[DFT-r2SCAN] Ti₂NbGe₆ (C222): interband part of Im ε(ω) at a photon energy of 3 eV = 20, interband part of Im ε(ω) at a photon energy of 5 eV = 17
[DFT-r2SCAN] CaNiAs₂ (I4̄m2): minimum Ni–As interatomic distance = 2.31 Å, minimum Ca–As interatomic distance = 3.10 Å